Calculated properties

crystal & case & functional & remark & result \\
\hline
amorphous InGaZnO4 of low density (4.75 g/cm³) & Zn atom (neighbours O at 1.91, 1.94 and 2.21 Å; H at 1.55 Å; nearest metal Zn at 2.77 Å; 1.55 Å from the defect) at an O vacancy holding one H (charge -1; as H on metal; the missing O was bonded to 2 In and 1 Zn; nearest metals In at 2.1 Å, In at 2.1 Å, Zn at 2.2 Å, Zn at 2.7 Å and Zn at 3.6 Å) & r2SCAN meta-GGA & such values missed their lab check; a learned potential made the glass; metals trap two of the electrons, and in HSE06 such forms are almost never as stable as charge +1 & ⁶⁷Zn quadrupolar coupling constant C_Q 36.5 MHz; EFG asymmetry parameter η 0.79 \\
amorphous In-Ga-Zn-O (In:Ga:Zn = 1:1:4) & Zn atom (bonded to 4 O; 3.30 Å from the defect) at an O vacancy (charge 0; the missing O was bonded to 4 Zn; nearest metals Zn at 1.5 Å, Zn at 1.8 Å, Zn at 1.9 Å, Zn at 2.8 Å and Zn at 3.3 Å) & HSE06 on r²SCAN geometries & such values missed their lab check; a learned potential made the glass & ⁶⁷Zn quadrupolar coupling constant C_Q 25.1 MHz \\
amorphous oxide of In and Zn in the atomic ratio 1:3 & Zn atom (bonded to 4 O; 3.29 Å from the defect) at an O vacancy (charge +2; the missing O was bonded to 4 Zn; nearest metals Zn at 2.4 Å, Zn at 2.5 Å, Zn at 2.6 Å, Zn at 2.6 Å and Zn at 3.3 Å) & LAK on r²SCAN geometries & such values missed their lab check; a learned potential made the glass; includes a lasting rearrangement of the glass & ⁶⁷Zn quadrupolar coupling constant C_Q 18.1 MHz \\
amorphous In-Ga-Zn oxide (In:Ga:Zn = 2:1:2) & Zn atom (bonded to 5 O at 1.94 to 2.24 Å), defect-free, quenched sample 3 & r²SCAN with semicore states & such values missed their lab check; a learned potential made the glass & ⁶⁷Zn quadrupolar coupling constant C_Q -12.7 MHz \\
amorphous In-Ga-Zn-O (In:Ga:Zn = 1:4:1) & Zn atom (neighbours O at 1.91, 1.99 and 2.03 Å; H at 1.72 Å; nearest metal Ga at 3.12 Å; 1.72 Å from the defect) at an O vacancy holding one H (charge +1; as H on metal; the missing O was bonded to 1 In and 2 Ga; nearest metals Zn at 2.0 Å, In at 2.3 Å, Ga at 2.7 Å, Ga at 3.1 Å and Ga at 3.4 Å) & HSE06 on r²SCAN geometries & such values missed their lab check; a learned potential made the glass; includes a lasting rearrangement of the glass; the sign means little, as η is near 1 & ⁶⁷Zn quadrupolar coupling constant C_Q -16.0 MHz; EFG asymmetry parameter η 0.91 \\
amorphous oxide of Ga and Zn in the atomic ratio 1:2 & Zn atom (bonded to 4 O; 3.75 Å from the defect) at interstitial H (charge -1; as a hydroxyl; nearest metals Zn at 2.5 Å, Zn at 2.7 Å, Zn at 2.8 Å, Ga at 2.9 Å and Ga at 3.0 Å) & LAK on r²SCAN geometries & such values missed their lab check; a learned potential made the glass; it may ionize in a larger cell; metals trap two of the electrons, and in HSE06 such forms are almost never as stable as charge +1; the sign means little, as η is near 1 & ⁶⁷Zn quadrupolar coupling constant C_Q -13.8 MHz \\
amorphous In-Ga-Zn oxide (In:Ga:Zn = 4:2:3) & Zn atom (bonded to 4 O at 1.87 to 2.03 Å), defect-free, quenched sample 2 & LAK on r²SCAN geometries & such values missed their lab check; a learned potential made the glass & ⁶⁷Zn quadrupolar coupling constant C_Q 21.1 MHz \\
amorphous In-Ga-Zn-O (In:Ga:Zn = 5:1:3) & Zn atom (bonded to 4 O; 2.75 Å from the defect) at an O vacancy holding one H (charge -1; as H on metal; the missing O was bonded to 1 Ga and 2 Zn; nearest metals Zn at 2.0 Å, Zn at 2.0 Å, Ga at 2.1 Å, In at 2.6 Å and Ga at 3.3 Å) & r2SCAN meta-GGA & such values missed their lab check; a learned potential made the glass; metals trap two of the electrons, and in HSE06 such forms are almost never as stable as charge +1 & ⁶⁷Zn quadrupolar coupling constant C_Q 38.5 MHz; EFG asymmetry parameter η 0.46 \\
amorphous In-Ga-Zn oxide (In:Ga:Zn = 1:3:6) & Zn atom (bonded to 4 O; to 3 O without the defect; 3.68 Å from the defect) at interstitial H (charge +1; as a hydroxyl; nearest metals Ga at 2.4 Å, Zn at 2.4 Å, Zn at 2.6 Å, Ga at 3.2 Å and Zn at 3.4 Å) & LAK on r²SCAN geometries & such values missed their lab check; a learned potential made the glass & ⁶⁷Zn quadrupolar coupling constant C_Q 36.7 MHz \\
amorphous oxide of In and Zn in the atomic ratio 1:1 & Zn atom (bonded to 4 O at 1.88 to 2.06 Å), defect-free, melt-quenched sample 4 & r²SCAN with semicore states & such values missed their lab check; a learned potential made the glass & ⁶⁷Zn quadrupolar coupling constant C_Q -31.8 MHz \\
amorphous In-Ga-Zn oxide (In:Ga:Zn = 3:1:2) & Zn atom (bonded to 4 O; 3.97 Å from the defect) at interstitial H (charge -1; as a hydroxyl; nearest metals Zn at 2.2 Å, In at 2.5 Å, In at 2.7 Å, Ga at 3.3 Å and Ga at 3.3 Å) & LAK on r²SCAN geometries & such values missed their lab check; a learned potential made the glass; the structure isn't a minimum in HSE06; it may ionize in a larger cell; metals trap two of the electrons, and in HSE06 such forms are almost never as stable as charge +1; includes a lasting rearrangement of the glass & ⁶⁷Zn quadrupolar coupling constant C_Q 23.4 MHz \\
amorphous In-Ga-Zn-O (In:Ga:Zn = 3:1:1) & Zn atom (neighbours O at 1.88, 1.95 and 1.97 Å; H at 1.68 Å; nearest metal Zn at 2.88 Å; 1.68 Å from the defect) at an O vacancy holding one H (charge -1; as H on metal; the missing O was bonded to 3 In; nearest metals In at 1.8 Å, In at 2.0 Å, In at 2.5 Å, Zn at 2.6 Å and In at 3.6 Å) & r2SCAN meta-GGA & such values missed their lab check; a learned potential made the glass; metals trap two of the electrons, and in HSE06 such forms are almost never as stable as charge +1 & ⁶⁷Zn quadrupolar coupling constant C_Q 17.2 MHz; EFG asymmetry parameter η 0.42 \\
amorphous oxide of Ga and Zn in the atomic ratio 1:5 & Zn atom (bonded to 4 O; 3.83 Å from the defect) at interstitial H (charge -1; as H on metal; nearest metals Zn at 1.6 Å, Zn at 1.7 Å, Zn at 2.2 Å, Zn at 2.8 Å and Zn at 3.2 Å) & HSE06 on r²SCAN geometries & such values missed their lab check; a learned potential made the glass; usually not the lowest form at this charge; includes a lasting rearrangement of the glass; the sign means little, as η is near 1 & ⁶⁷Zn quadrupolar coupling constant C_Q 18.1 MHz \\
amorphous In-Ga-Zn-O (In:Ga:Zn = 1:1:2) & Zn atom (bonded to 3 O and 1 H; to 4 O without the defect; 1.84 Å from the defect) at an O vacancy holding two H (charge 0; as two H on metals; the missing O was bonded to 2 In and 2 Zn; nearest metals Zn at 2.1 Å, Zn at 2.2 Å, In at 2.2 Å, In at 2.5 Å and Zn at 3.5 Å) & LAK on r²SCAN geometries & such values missed their lab check; a learned potential made the glass & ⁶⁷Zn quadrupolar coupling constant C_Q 35.4 MHz \\
amorphous oxide of In and Zn in the atomic ratio 1:2 & Zn atom (bonded to 4 O at 1.92 to 2.02 Å), defect-free, melt-quenched sample 1 & HSE06 on r²SCAN geometries & such values missed their lab check; a learned potential made the glass & ⁶⁷Zn quadrupolar coupling constant C_Q 29.7 MHz \\
amorphous In-Ga-Zn-O (In:Ga:Zn = 1:3:2) & Zn atom (bonded to 4 O; 3.71 Å from the defect) at an O vacancy holding two H (charge 0; as two H on metals; the missing O was bonded to 1 In, 1 Ga and 2 Zn; nearest metals Zn at 1.7 Å, Ga at 1.9 Å, Zn at 2.3 Å, In at 2.4 Å and Zn at 3.5 Å) & LAK on r²SCAN geometries & such values missed their lab check; a learned potential made the glass & ⁶⁷Zn quadrupolar coupling constant C_Q 31.7 MHz \\